Calculated properties

Compound  Space group  System  Theory  Remark  Result
(101) surface of α-cristobalite SiO2 with a single-silanol density of 4.9 nm⁻²  -  etch step (*O)2SiF2 + HCl(g) + NH3(g) → (*O)SiClF2 + *OH + NH3(g) (HCl breaking the Si-O back bond, with NH3 as the proton's relay; once the site has reacted with 1 HF), 1.63 nm² cell  rev-vdW-DF2//r²SCAN+rVV10  r2SCAN+rVV10 missed its lab check on barriers; a higher saddle may lie on the way; a proton is already shared or passed in the adsorbed state; the saddle covers only a later part of the step  activation energy from the adsorbed state 1.33 eV
aluminium nitride  -  Be(Al)–B(Al) pair, in its lowest form at each charge  hybrid DFT (HSE06)  not checked against measurements  formation energy change ΔE_form at the VBM for defect charge -1 and a -1.5% hydrostatic change in cell volume -285 meV; formation energy change ΔE_form at the VBM for defect charge -1 and a +1.5% hydrostatic change in cell volume 271 meV; formation energy at -2% (001) biaxial strain relative to the unstrained crystal, charge state -1, Fermi level at the valence band maximum -410 meV; formation energy at +2% (001) biaxial strain relative to the unstrained crystal, charge state -1, Fermi level at the valence band maximum 308 meV; strain-induced shift in formation energy for the lowest-energy defect orientation, uniaxial stress along [100], -1% strain, q = -1, EF = E_VBM -71 meV; strain-induced shift in formation energy for the lowest-energy defect orientation, uniaxial stress along [100], +1% strain, q = -1, EF = E_VBM 49 meV
the reaction H2O* → OH* + H* on Ir(111) precovered with 2.5 Me-amd per nm²  -  1.61 nm² cell, Me-amd: N,N'-dimethylacetamidinate  rev-vdW-DF2  this method missed its lab check on clean surfaces' barriers; it binds differently on the clean surface; the clean surface's cell may differ in width  difference in gas-referenced transition-state energy between the covered and clean surfaces (covered − clean) -0.03 eV
the aqueous cleavage of the Si-O bond of Si(OH)3-OGe(OH)3 (a cluster model of SiGe's oxide) by OH⁻ with N(CH3)4⁺  -  3 further explicit waters, etchant at 1 mol/L, its parts already together, associative path  LC-ωPBE-D3(BJ)/SMD//B3LYP-D4  this method missed its lab check  Gibbs free energy of association of the separated reactants into the reactant complex at 25 °C -21.7 kJ mol⁻¹; Gibbs free energy of the first transition state (Si-O bond formation and H transfer) relative to the separated reactants at 25 °C 20.6 kJ mol⁻¹; relative Gibbs energy of the intermediate adduct (25 °C, separated reactants taken as zero) -2.3 kJ mol⁻¹; free energy of the second transition state (Si–O bond breaking) relative to the isolated reactants at 25 °C 15.4 kJ mol⁻¹; Gibbs free energy change from the separated reactants to the product complex at 25 °C -10.2 kJ mol⁻¹
freestanding (101)-oriented tetragonal HfO2 (P42/nmc) thin film with a thickness of 8 cation layers  -  indexed on a 3.6 × 3.6 × 5.2 Å cell, with 4 H2O taken up on each face per 45 Å² cell  r²SCAN+rVV10  not checked against measurements; it may have no barrier to the lower form; sensitive to the arrangement of H; only metastable; the k-mesh can miss a band edge  ionisation potential averaged over the two faces 5.74 eV; Eea averaged over the two sides 1.03 eV; theoretical VBM–CBM gap (counting any surface states) 4.7 eV
amorphous In-Ga oxide (In:Ga = 1:5)  -  O atom (bonded to 1 In and 2 Ga; to 2 In and 1 Ga without the defect; 2.33 Å from the defect) at interstitial H (charge -1; as a hydroxyl; nearest metals Ga at 2.2 Å, In at 2.6 Å, Ga at 2.8 Å, Ga at 2.8 Å and Ga at 3.1 Å)  HSE06 on r²SCAN geometries  such values missed their lab check; a learned potential made the glass; metals trap two of the electrons, and in HSE06 such forms are almost never as stable as charge +1; includes a lasting rearrangement of the glass  nuclear quadrupole coupling constant C_Q of ¹⁷O 3.97 MHz
single interstitial Mg atom in a-CaMgSi2O6  -  charge 0, mean over cells' lowest sites  r²SCAN+rVV10 on r²SCAN geometries  not checked against measurements; a learned potential made the glass  incorporation energy with respect to bulk Mg -0.51 eV; E_sol (ref. free Mg atom) -2.32 eV
Rh(acac)(CO)2 adsorbed on Rh(211) precovered with 5.6 CH3 per nm²  -  1.78 nm² cell, acac: acetylacetonate  rev-vdW-DF2  -  d_Rh–C of the adsorbed species 1.99 angstrom
4H-carborundum  -  F(C)–C(Si) pair, 4H polytype, charge 0, spin 1/2, on the hexagonal site of Si and the quasi-cubic site of C, about Cs symmetry, nucleus: Si with 4 C at 1.88 to 1.91 Å, 2.8 Å from the atom with the most spin, mean of 2 alike  hybrid DFT (HSE06)  -  spin density integrated over the atom's Voronoi cell 0.013 electrons; s-orbital spin population in the atom's PAW sphere 0.003 electrons; site-projected net spin of p character (PAW sphere) 0.005 electrons; integrated d spin density inside the atomic PAW sphere 0.001 electrons
Mo_5/m-WO3(001) (clean surface)  -  lowest form found, unreacted with the surface  rev-vdW-DF2  the same calculation in r2SCAN+rVV10 missed its lab check; an atom lies within the surface; may include a change of the surface itself; includes the cost of raising sunken adatoms to the surface; rests on an intact structure that is metastable against reacting with the surface  detachment energy of one atom to an isolated adatom -0.05 eV
a single C adatom on Zn(0001)  -  -  RPBE  not checked against measurements; the adatom is partly embedded, or the surface buckles under it  adsorption energy referenced to the isolated gas-phase atom (negative if bound) -4.319 eV
hafnium zirconate  Pc, no. 7  V(O)–Ta(Hf) pair, polar orthorhombic phase, Hf and Zr in alternate (001) planes, charge -2, spin 1/2, on the O site with 1 Hf and 2 Zr at a mean 2.11 Å, about C1 symmetry, nucleus: Hf with 7 O at 2.05 to 2.27 Å, 3.45 Å from the atom with the most spin  PBEsol on HSE06 geometries  hardly checked against measurements for such a metal; the isotropic part lacks core polarization  isotropic component of the ¹⁷⁷Hf hyperfine tensor 4.93 MHz; axial part (A∥ − A_iso)/2 of the ¹⁷⁷Hf hyperfine tensor 0.16 MHz